Simulation summary

r2SCAN run on Hf3ZrN in C2/m, no. 12 finished: magnetic moment = 0.00 Bohr magnetons per atom
r²SCAN+rVV10 run on NaSbP2Se6 in P21, no. 4 finished: magnetic moment = 0.00 Bohr magnetons per atom
r²SCAN+U run on Ti2VO4 in C2/c finished: magnetic moment = 0.00 Bohr magnetons per atom
r2SCAN run on scheelite-type calcium molybdate in I41/a, no. 88 finished: magnetic moment = 0.00 Bohr magnetons per atom
r²SCAN+rVV10 run on SrLaTe2 in P-3m1, no. 164 finished: magnetic moment = 0.00 Bohr magnetons per atom
r2SCAN run on orthorhombic perovskite CaVO3 (remark: the magnetic order is undecided) finished: magnetic moment = 0.20 Bohr magnetons per atom
r²SCAN+D4 run on Bi3TeS2 in P-3m1, no. 164 finished: magnetic moment = 0.00 Bohr magnetons per atom
HSE06+D3 run on AgBe2AlTe4 in I-42m finished: magnetic moment = 0.00 Bohr magnetons per atom